r2SCAN predicts that monoclinic In8P3As5 (space group Pm) has a cell length a of 7.384 Å, a b lattice parameter of 4.266 Å, a c-axis lattice parameter of 14.15 Å, a ρ_calc of 5.245 g/cm³, a mean distance to the closest neighbouring atom of 2.590 Å and a β angle of the conventional unit cell of 100.1 deg. PBE predicts that ScBi2FeO6 (space group R3) (+1% biaxial strain in the (0001) plane) has a cell length a of 5.773 Å, a c-axis lattice parameter of 14.32 Å, a ρ_calc of 7.410 g/cm³, a mean distance to the closest neighbouring atom of 2.074 Å, a shortest Fe–X distance (X in the first shell) of 1.986 Å and a maximum distance from Fe to its first-shell neighbors of 2.215 Å. r2SCAN gives MoZrS4 (space group Cmmm) (at 2 GPa) a cell length a of 8.450 Å, a b lattice parameter of 8.527 Å, a c-axis lattice parameter of 3.429 Å, a ρ_calc of 4.239 g/cm³, a mean distance to the closest neighbouring atom of 2.417 Å and a shortest Mo–X distance (X in the first shell) of 2.386 Å. PBE gives ferroelectric orthorhombic hafnium dioxide a cell length a of 5.267 Å, a b lattice parameter of 5.048 Å, a c-axis lattice parameter of 5.079 Å, a ρ_calc of 10.35 g/cm³, a mean distance to the closest neighbouring atom of 2.068 Å and a shortest Hf–X distance (X any atom) of 2.040 Å. When HfO2 (phase not stated) is measured, the density is 10.1 g/cm³. PBE predicts that monoclinic Ni2Pt2GeSi3 (space group Pm) (ε_biax = -1% in the (100) plane) has a cell length a of 5.502 Å, a b lattice parameter of 3.467 Å, a c-axis lattice parameter of 5.883 Å, a ρ_calc of 9.833 g/cm³, a mean distance to the closest neighbouring atom of 2.341 Å and a shortest Pt–X distance (X in the first shell) of 2.380 Å. PBE predicts that monoclinic AlIn3Sb3As (space group Pm) (+2.4% uniaxial strain parallel to [010]) has a cell length a of 7.426 Å, a b lattice parameter of 4.616 Å, a c-axis lattice parameter of 7.757 Å, a ρ_calc of 5.069 g/cm³, a mean distance to the closest neighbouring atom of 2.728 Å and a shortest As–X distance (X in the first shell) of 2.646 Å. PBEsol gives tetragonal Ni2PdGeSi2 (space group P4mm) (under 4 GPa pressure) a cell length a of 3.197 Å, a c-axis lattice parameter of 14.61 Å, a ρ_calc of 7.842 g/cm³ and a mean distance to the closest neighbouring atom of 2.325 Å. rev-vdW-DF2 gives rhombohedral HfCdCl6 (space group R-3m) (remark: doubtful) a cell length a of 12.07 Å. PBE gives CdHgSTe (space group P3m1) (-0.5% uniaxial strain along [0001]) a cell length a of 4.465 Å, a c-axis lattice parameter of 7.249 Å, a ρ_calc of 6.272 g/cm³, a mean distance to the closest neighbouring atom of 2.645 Å, a shortest Cd–X distance (X in the first shell) of 2.547 Å and a maximum distance from Cd to its first-shell neighbors of 2.802 Å. PBE gives orthorhombic ZnPtSr (space group Ima2) (ε_biax = +0.8% in the (001) plane) a cell length a of 4.742 Å, a b lattice parameter of 7.948 Å, a c-axis lattice parameter of 7.296 Å, a ρ_calc of 8.409 g/cm³, a mean distance to the closest neighbouring atom of 2.769 Å and a shortest Zn–X distance (X in the first shell) of 2.576 Å. PBE predicts that tetragonal GaCoMn2N (space group P4/mmm) has a cell length a of 3.751 Å, a c-axis lattice parameter of 3.813 Å, a ρ_calc of 7.818 g/cm³, a mean distance to the closest neighbouring atom of 2.037 Å, a shortest Ga–X distance (X in the first shell) of 2.652 Å and a maximum distance from Ga to its first-shell neighbors of 2.674 Å. PBE+U gives triclinic PtFe2Pd3O8 (space group P-1) a cell length a of 5.533 Å, a b lattice parameter of 6.002 Å and a c-axis lattice parameter of 6.088 Å. PBEsol predicts that tetragonal GeSi2 (space group I-4m2) (ε_biax = -0.5% in the (001) plane) has a cell length a of 3.884 Å, a c-axis lattice parameter of 16.60 Å, a ρ_calc of 3.417 g/cm³, a mean distance to the closest neighbouring atom of 2.377 Å, a shortest Si–X distance (X in the first shell) of 2.361 Å and a maximum distance from Si to its first-shell neighbors of 2.398 Å. PBE+U gives tetragonal Cu4Gd2Ge3Si (space group P4mm) a cell length a of 4.080 Å and a c-axis lattice parameter of 10.25 Å. PBE predicts that γ-elemental iron (remark: not the ground state) has a cell length a of 3.482 Å, a ρ_calc of 8.786 g/cm³ and a mean distance to the closest neighbouring atom of 2.462 Å. Experimentally, it has a = 3.647 Å (γ (fcc), above 912 °C) and a density of 7.65 g/cm³ (γ, fcc, high-temperature phase). PBE predicts that orthorhombic CuCaOS (space group Pmmm) (under 3 GPa pressure) has a cell length a of 3.601 Å, a b lattice parameter of 4.063 Å, a c-axis lattice parameter of 4.403 Å, a ρ_calc of 3.909 g/cm³, a mean distance to the closest neighbouring atom of 2.245 Å and a shortest Cu–X distance (X in the first shell) of 2.032 Å. PBE gives trigonal GaInN2 (space group P3m1) a cell length a of 3.398 Å, a c-axis lattice parameter of 16.69 Å, a ρ_calc of 6.345 g/cm³ and a mean distance to the closest neighbouring atom of 2.028 Å. PBE+D3(BJ) predicts that 3R-tungsten disulphide has a cell length a of 3.157 Å, a c-axis lattice parameter of 18.11 Å, a ρ_calc of 7.904 g/cm³, a mean distance to the closest neighbouring atom of 2.407 Å, a shortest W–X distance (X in the first shell) of 2.407 Å and a maximum distance from W to its first-shell neighbors of 2.408 Å. Measurements on WS2 (R3m) find a = 3.16, c = 18.45 Å (3R) and a density of 7.73 g/cm³ (3R). PBEsol predicts that monoclinic HfTa5C3Si3 (space group Cm) (ε_biax = -1% in the (001) plane) has a cell length a of 19.60 Å, a b lattice parameter of 3.102 Å, a c-axis lattice parameter of 5.584 Å, a ρ_calc of 12.09 g/cm³, a mean distance to the closest neighbouring atom of 2.255 Å and a shortest Si–X distance (X in the first shell) of 2.398 Å. PBE+D3(BJ) predicts that SnHf2MoS8 (space group P3m1) has a cell length a of 3.528 Å, a c-axis lattice parameter of 22.86 Å, a ρ_calc of 5.582 g/cm³ and a mean distance to the closest neighbouring atom of 2.515 Å. PBE gives tetragonal Ni2Ho3P6 (space group I4/mmm) a cell length a of 3.882 Å and a c-axis lattice parameter of 26.68 Å. rev-vdW-DF2 gives hexagonal ReTi3S8 (space group P-6m2) (under 0.5 GPa pressure) a cell length a of 3.292 Å, a c-axis lattice parameter of 23.50 Å, a ρ_calc of 4.413 g/cm³ and a mean distance to the closest neighbouring atom of 2.421 Å. r2SCAN predicts that Ta2VC3 (space group Immm) (+1.2% biaxial strain in the (001) plane) has a cell length a of 3.137 Å, a b lattice parameter of 4.440 Å, a c-axis lattice parameter of 9.225 Å, a ρ_calc of 11.60 g/cm³, a mean distance to the closest neighbouring atom of 2.179 Å and a shortest V–X distance (X in the first shell) of 2.172 Å. PBEsol predicts that tetragonal EuLaP2O8 (space group I-4m2) has a cell length a of 7.119 Å, a c-axis lattice parameter of 6.215 Å, a ρ_calc of 5.070 g/cm³, a mean distance to the closest neighbouring atom of 1.695 Å, a shortest O–X distance (X in the first shell) of 1.549 Å and a maximum distance from O to its first-shell neighbors of 1.553 Å.